{"formula": "KHg2", "case": "film with its surfaces parallel to the (110) planes, thickness ≈ 11 Å", "xc": "GGA-PBEsol", "vacuum work function [eV]": 2.85}
{"formula": "hexagonal MgAl7", "sg": "No. 187", "xc": "MACE-MPA-0 (machine-learned potential)", "cell volume per atom [Å^3/atom]": 17.2}
{"formula": "GeBi2Te4", "case": "sheet, under +1% of biaxial strain in its plane", "xc": "GGA-PBE", "remark": "doubtful", "conduction band minimum below the vacuum level [eV]": 4.88}
{"formula": "rhombohedral CoPt", "sg": "No. 166", "case": "(11-20) surface plane, d_slab = 6.6 Å", "xc": "r2SCAN meta-GGA", "DOS near E_F (about ±0.2 eV) [states/eV per atom]": 0.914, "spin polarization P close to the Fermi level [%]": -56.24, "largest atomic spin magnetic moment [μB]": 2.156}
{"formula": "CdZn3S2Se2", "sg": "P3m1", "case": "P substituting for S (next to 4 Zn), 1 in 8", "xc": "HSE06 hybrid DFT", "remark": "doubtful", "net magnetic moment of the simulation cell (spin only) [μB]": 0.000, "largest atomic spin magnetic moment [μB]": 0.007}
{"formula": "tetragonal Sr2Cu6P5", "sg": "No. 139", "case": "(101) surface plane, d_slab = 8.1 Å", "xc": "r²SCAN+D4+SOC", "theoretical bandgap energy [eV]": 0.00}
{"formula": "trigonal Al2Cu", "sg": "No. 164", "case": "(11-20) surface plane, d_slab = 7.1 Å", "xc": "r²SCAN+rVV10", "remark": "doubtful: it includes the strain energy of another functional's geometry", "E_surf [J/m^2]": 1.38}
{"formula": "rhombohedral SrCaPt3O8", "sg": "No. 160", "xc": "GGA-PBE", "harmonic average of the effective mass of holes over crystal directions [m_0]": 2.714, "mixing enthalpy with respect to R-3m Ca2Pt3O8 and R-3m Sr2Pt3O8 [meV per atom]": 4.939}
{"formula": "trigonal B2AlP2As", "sg": "No. 156", "xc": "GGA-PBE", "unit-cell parameter a [angstrom]": 3.484, "c [angstrom]": 8.768, "ρ [g cm⁻³]": 3.341, "average nearest-neighbor distance ⟨d_NN⟩ [angstrom]": 2.044, "minimum nearest-neighbour distance [angstrom]": 1.959}
{"formula": "ScAlO3", "sg": "R3m", "case": "(11-20) surface, 8.0 Å film", "xc": "GGA-PBEsol", "conduction band minimum below the vacuum level [eV]": 2.42}
{"formula": "trigonal NbSi2 (niobium disilicide)", "sg": "No. 153", "case": "neutral niobium vacancy, 27-site supercell", "xc": "GGA-PBE", "DOS near E_F (about ±0.4 eV) [states/eV per atom]": 0.323}
{"formula": "orthorhombic PtNi3", "sg": "No. 65", "case": "copper substituting for nickel (next to 8 Ni and 4 Pt), 16.7% Cu doping", "xc": "AM05", "remark": "doubtful", "net magnetic moment of the simulation cell (spin only) [μB]": 3.48}